[r²SCAN+D3(BJ)] In5PAs4 [Cm], neutral interstitial H, 30-atom supercell, referenced to the pure elements (remark: doubtful: it includes the strain energy of another functional's geometry): E_f = 1.29 eV
[DFT-PBE] KCl [Immm], neutral K-site vacancy, -1% biaxial (110) strain, 32-atom supercell, Cl-rich conditions: E_f = 1.09 eV
[PET-MAD-S 1.6 (machine-learned potential)] Ga4C3 [R-3m], neutral C-site vacancy (6-fold site), 28-atom cell, C-rich growth conditions: E_f = 0.13 eV
[SevenNet-0 (machine-learned potential)] HfZrO4 [P-4m2], neutral Zr vacancy, under -0.75% of biaxial strain in the (001) plane, 24-atom cell, from the pure elements: E_f = 14.97 eV
[PBE+D3(BJ)] Al2Se3 [Cc], neutral Se-site vacancy (site 1 of 3), 30-atom cell, Al-rich growth conditions (remark: doubtful: it includes the strain energy of another functional's geometry): E_f = 0.83 eV
[MACE-MPA-0 (machine-learned potential)] Ge15Si [Pm], neutral Ge-site vacancy (site 1 of 15), 32-atom cell, Si-rich growth conditions: E_f = 1.94 eV
[DFT-PBEsol] CuTaO3 [Cmcm], neutral O-site vacancy (2-fold site), 30-atom supercell, referenced to the pure elements (remark: doubtful: it includes the strain energy of another functional's geometry): E_f = 5.47 eV
[PET-OMAD-S+D3(BJ) (machine-learned potential)] SrSnS3 [Pnma], neutral Sn-site vacancy, 40-atom supercell, referenced to the pure elements: E_f = 4.03 eV
[DFT-PBE] CsOs2O6 [I41/amd], neutral Cs-site vacancy, 36-atom supercell, referenced to the pure elements: E_f = 3.48 eV
[rev-vdW-DF2] WMoSe2Te2 [P3m1], neutral Mo-site vacancy, 24-atom supercell, referenced to the pure elements: E_f = 3.66 eV
[DFT-PBEsol] chalcopyrite ZnSiP2 [I-42d], neutral Si on the Zn site, 32-atom supercell, referenced to the pure elements (remark: doubtful: it includes the strain energy of another functional's geometry): E_f = 1.79 eV
[MACE-MPA-0 (machine-learned potential)] ScCu2InO4 [P-3m1], neutral In on the Sc site, 32-atom supercell, referenced to the pure elements: E_f = 5.30 eV
[PET-OMat-S (machine-learned potential)] HfTaNbC3 [P3m1], neutral interstitial H, 24-atom supercell, referenced to the pure elements: E_f = 1.39 eV
[SevenNet-l3i5+D3(BJ) (machine-learned potential)] Mg3HgS2Se2 [Pmm2], neutral Se on the Hg site, 32-atom supercell, referenced to the pure elements: E_f = 1.42 eV
[MACE-MPA-0 (machine-learned potential)] B1 PbSe, neutral interstitial Li, 32-atom cell, Se-rich growth conditions: E_f = -0.80 eV
[PBE+D3(BJ)] 2H-WSe2, neutral W-site vacancy, 24-atom cell, W-rich growth conditions: E_f = 4.83 eV